{"formula": "monoclinic gallium sesquioxide", "case": "fluorine substitutional on oxygen complexed with a magnesium substitutional on gallium (F_O–Mg_Ga), charge +1, spin 1/2, on the O site with 3 Ga at a mean 1.91 Å and the Ga site with 6 O at a mean 2.00 Å, about C1 symmetry", "xc": "HSE06", "total fluorine spin population [electrons]": 0.00, "total gallium spin population [electrons]": -0.01, "total magnesium spin population [electrons]": 0.00, "total oxygen spin population [electrons]": 1.02}
{"formula": "ordered Hf₀.₅Zr₀.₅O₂", "sg": "Pc, No. 7", "case": "fluorine substitutional on oxygen complexed with an yttrium substitutional on zirconium (F_O–Y_Zr), polar orthorhombic phase, Hf and Zr in alternate (001) planes, charge -1, spin 1/2, on the O site with 1 Hf and 2 Zr at a mean 2.11 Å, about C1 symmetry", "xc": "PBEsol on HSE06 geometries", "remark": "this charge is never the stable one", "total fluorine spin population [electrons]": 0.01, "total hafnium spin population [electrons]": 0.14, "total oxygen spin population [electrons]": 0.30, "total yttrium spin population [electrons]": 0.00, "total zirconium spin population [electrons]": 0.55}